r²SCAN run on ZrPdAl2 (Cmcm) finished: bare intraband plasma frequency ħω_p = 3.91 eV, lowest bare plasma energy over all polarisations = 3.54 eV, lowest plasmon energy = 15.78 eV, total solar absorptance of an opaque surface = 46 %, visible light transmission (VLT) through a 10 nm film = 24 %, spectral width of the indefinite-permittivity range = 0.00 eV
r2SCAN+rVV10 run on At3 Ba6 P1 S2 (C2/m) finished: volume = 38.8 Å³/atom